Simulation summary

At the harmonic transition-state theory on RPBE//rev-vdW-DF2 level, the splitting of surface-bound HCOOH into surface-bound CHOH and O on the rhodium (111) surface already carrying 1.9 cyclopentadienyl ligands per square nanometer (cell cross-section 1.57 nm^2) (remark: any barrier to entering the layer is left out) shows a log₁₀ of the reaction probability per gas-surface collision at 300 °C, without blocking by the layer of -15.5.
According to harmonic transition-state theory on RPBE//rev-vdW-DF2, the reaction Mo(CH2CHCH2)Cp(CO)2* → Mo(CH2CHCH)Cp(CO)2* + H* on Mo(110) precovered with 9.1 NH per nm² (cell cross-section 1.75 nm^2) (remark: the layer has a lower arrangement that the search missed; the layer rearranges into a higher form than its reference, and a lower one may exist; may be too fast, as any rise to the separated fragments isn't counted) has a log₁₀ of the reaction probability per gas-surface collision at 300 °C, without blocking by the layer of -21.4.
At the harmonic transition-state theory on RPBE//rev-vdW-DF2 level, the elementary step H$_{2}$* → 2H* on Ir(211) with an O precoverage of 9.1 × 10¹⁴ atoms/cm² (cell cross-section 1.09 nm^2) (remark: the layer has a lower arrangement that the search missed; the search may have missed a lower arrangement of the layer; the saddle is mainly another motion than the bond's breaking) shows a log₁₀ of the reaction probability per gas-surface collision at 300 °C, without blocking by the layer of -4.1.
According to harmonic transition-state theory on r²SCAN+rVV10//rev-vdW-DF2, the dissociation of adsorbed Ni(CH$_{2}$CHCH$_{2}$)$_{2}$ into adsorbed Ni(CH$_{2}$CHCH$_{2}$)(CH$_{2}$CCH$_{2}$) and H on the Cl-covered, Si-terminated NiSi$_{2}$(111) surface (7.8 Cl nm⁻²) (cell cross-section 1.15 nm^2) (remark: the same calculation in rev-vdW-DF2 missed its lab check on clean surfaces' barriers; the surface itself rearranges; the layer rearranges into a higher form than its reference, and a lower one may exist; may be too fast, as any rise to the separated fragments isn't counted) has a log₁₀ of the reaction probability per gas-surface collision at 300 °C, without blocking by the layer of -21.0.
According to harmonic transition-state theory on RPBE//rev-vdW-DF2, HCOOH* → CHOH* + O* on Ru(0001) precovered with 2.9 tmm nm⁻² (1.02 nm² cell, tmm: trimethylenemethane) (remark: the barrier may be too high, as the path starts above the reactants' lowest state) has a log₁₀ of the reaction probability per gas-surface collision at 300 °C, without blocking by the layer of -22.9.
At the harmonic transition-state theory on rev-vdW-DF2 level, the reaction Ti(N(CH3)2)3(Cp)* → Ti(cyclo[CCHCHCHCH])(N(CH3)2)3* + H* on Si-terminated C54-TiSi2(111) precovered with 13.2 H per nm² (cell cross-section 1.82 nm^2) (remark: this method missed its lab check on clean surfaces' barriers; the layer has a lower arrangement that the search missed; the surface itself rearranges; counts from the reactant's rearranged layer; the top may be too high, as its layer is in a higher form than the reactant's; the search may have missed a lower arrangement of the layer; may include a further rebuilding of the surface; may be too fast, as any rise to the separated fragments isn't counted) shows a log₁₀ of the reaction probability per gas-surface collision at 300 °C, without blocking by the layer of -11.0.
At the harmonic transition-state theory on rev-vdW-DF2 level, the reaction Al(CH3CH(CH2)CH3)3* → Al(CH3CH(CH2)CH3)2* + CH3CH(CH2)CH3* on Al-terminated RuAl(100) precovered with 1.9 (EtCp) per nm² (1.61 nm² cell) (remark: this method missed its lab check on clean surfaces' barriers; counts from the reactant's rearranged layer; the top may be too high, as its layer is in a higher form than the reactant's; the search may have missed a lower arrangement of the layer; any barrier to entering the layer is left out; may be too fast, as any rise to the separated fragments isn't counted) shows a log₁₀ of the reaction probability per gas-surface collision at 300 °C, without blocking by the layer of -6.2.
According to harmonic transition-state theory on optB88-vdW//rev-vdW-DF2, the reaction Ni(CH2CHCH2)(Cp)* → Ni(CH2CHCH2)* + (Cp)* on Ni/Si-terminated NiSi(111) precovered with 2.6 H per nm² (cell cross-section 1.16 nm^2) (remark: the same calculation in rev-vdW-DF2 missed its lab check on clean surfaces' barriers; the barrier may be too high, as the path starts above the reactants' lowest state; the layer rearranges into a higher form than its reference, and a lower one may exist; DFT didn't follow the whole path; may be too fast, as any rise to the separated fragments isn't counted) has a log₁₀ of the reaction probability per gas-surface collision at 300 °C, without blocking by the layer of 0.0.